Calculated properties

## ThCo2B2 (space group I4/mmm, no. 139), (103) surface plane, NM calculation
r2SCAN results
electron work function: 3.60 eV

## Mn5Ga2Si (space group I4/mmm), (116) surface
r2SCAN results
electron work function: 4.43 eV

## ZrSb (space group P213), (201) surface
r2SCAN+rVV10 results
electron work function: 4.04 eV

## KCuMnSe3 (space group P2_1/m, no. 11), (011) surface plane
r2SCAN results
electron work function: 4.88 eV

## YFe5B2 (space group Immm), (103) surface
r2SCAN results
electron work function: 4.29 eV

## HfVMo (space group Imma, no. 74), (211) surface plane
r2SCAN results
electron work function: 3.88 eV

## YPt7Al2 (space group I4/mmm, no. 139), (118) surface plane
r2SCAN+rVV10 results
electron work function: 4.92 eV

## In5Te (space group P-1, no. 2), (10-2) surface plane
r2SCAN+rVV10 results
electron work function: 4.06 eV